DFT results

Compound	Case	Theory	Remark	Result
gas-phase ion-pair formation e⁻ + AlCl3(py) → AlCl2(py)⁺ + Cl⁻ + e⁻	py: pyridine	B2GP-PLYP-D3(BJ)//ωB97X-D3(BJ)	not checked against measurements	thermochemical threshold energy at 0 K 7.26 eV
Ag substitution for Co at the Σ11 (113)[1-10] symmetric tilt GB in fluorite CoSi2	one solute atom per 0.94 nm²	PBEsol	not checked against measurements; the fracture surfaces are metastable	Rice-Wang change in the work of separation per solute atom (negative if embrittling) (solute at its most stable site on either fracture surface) -1.66 eV
gas-phase reaction cyclo[CH2CH2CH2CH2CH2CH2CH2CH2] → cyclo[CH2CH2CH2CH2CH2CH2CH2CH] + H	-	PBE0-D3(BJ)	-	reaction enthalpy at 298 K 375.0 kJ/mol; reaction entropy at 298 K and 1 bar 130 J/(mol K)
InGaZnO4 (amorphous, low density, 5.24 g/cm³)	In atom (bonded to 5 O; to 4 O without the defect; 3.40 Å from the defect) at an O vacancy (charge +2; the missing O was bonded to 1 In, 1 Ga and 1 Zn; nearest metals Zn at 2.2 Å, Ga at 3.0 Å, Zn at 3.4 Å, In at 3.4 Å and Zn at 3.4 Å)	r2SCAN	such values missed their lab check, which had only other elements; a learned potential made the glass; the structure isn't a minimum in HSE06; includes a lasting rearrangement of the glass	quadrupole coupling C_Q of ¹¹⁵In 244 MHz; field-gradient asymmetry η 0.32
Ru adatom on Cu(2 ML)/Ru(0001), pseudomorphic	-	PBEsol	the same calculation in r2SCAN+rVV10 missed its lab check on metal adatoms; the adatom is metastable, as it's lower once it enters or rearranges the surface; the added element's arrangement is assumed	adsorption energy from the free atom (negative if bound) -4.419 eV
wurtzite Al0.75Sc0.25N(0001) film sandwiched between Si-terminated NiSi2(111) electrodes under short-circuit conditions	8 cation planes thick, ordered alloy with zigzag chains of the rarer cation, fluorite-type NiSi2 strained to fit the film, abrupt single-domain model, at the interface that the polarization points away from	r2SCAN+rVV10	not checked against measurements	areal density of contacts from the film's N to the electrode's Si 8.4 per nm²; shortest length of contacts from the film's N to the electrode's Si 1.79 Å; mean length of contacts from the film's N to the electrode's Si 1.82 Å; areal density of contacts from the film's Sc to the electrode's Si 2.8 per nm²; shortest length of contacts from the film's Sc to the electrode's Si 2.80 Å; mean length of contacts from the film's Sc to the electrode's Si 2.80 Å
SiHF3(ads) on hex. MoSi2(10-11) (Si-term.)	-	detailed balance with unit sticking on optB88-vdW//rev-vdW-DF2	the same calculation in rev-vdW-DF2 missed its lab check on binding energies	log10 of the desorption rate constant in s⁻¹ (200 °C) 12.3; log10 of the desorption rate constant in s⁻¹ (300 °C) 12.7; log10 of the desorption rate constant in s⁻¹ (400 °C) 12.9
pair of neutral Re and Pt atoms in vacuum	lowest electronic state found, relative to the separate atoms	scalar-relativistic ωB97M-V	not checked against measurements; lacks spin-orbit coupling, which matters here	interaction energy (1.1 Å apart) 186.1 eV; interaction energy (1.2 Å apart) 114.0 eV; interaction energy (1.3 Å apart) 69.69 eV; interaction energy (1.4 Å apart) 42.04 eV; interaction energy (1.5 Å apart) 24.90 eV; interaction energy (1.6 Å apart) 14.32 eV
the reaction CCHCHCHCO* → CCHCHCHC* + O* on Rh(111)	-	harmonic transition-state theory on RPBE//rev-vdW-DF2	-	log10 of the forward rate constant in s⁻¹ (200 °C) -1.3; log10 of the forward rate constant in s⁻¹ (300 °C) 1.2; log10 of the forward rate constant in s⁻¹ (400 °C) 3.1; log10 of the backward rate constant in s⁻¹ (300 °C, per site at unit coverages) -1.9
dissociative attachment process e + WOBr → Br + WO⁻ in the gas phase	-	PBE0-D3(BJ)//ωB97X-D3(BJ)	not checked against measurements	thermochemical threshold energy at 0 K 3.04 eV
bilayer of WSSe (S-W-Se from the bottom) on WSSe (Se-W-S from the bottom) with its upper layer shifted 1/6 of the cell's long diagonal from AbA AbA stacking	sites lettered from the bottom, anions in capitals, AbA BcB is at 1/3	r2SCAN+rVV10	not checked against measurements	energy relative to AbA BcB stacking 45.51 meV per unit cell; interlayer spacing between the facing atomic planes 3.451 Å; electrostatic potential step (vacuum above minus below) -10.6 mV
gas-phase reaction Si(CH3)3(OCH3) + cyclo[OSiH2OSiH2OSiH2] → Si(CH3)3(OSiH2OSiH2OSiH2OCH3)	second reactant: a molecular model of a siloxane ring of three Si; surface modeled: silica	ωB97X-D3(BJ)	-	Hirshfeld charge on the less positive Si at the reaction site in the product 0.45 e; Hirshfeld charge on the more positive Si at the reaction site in the product 0.47 e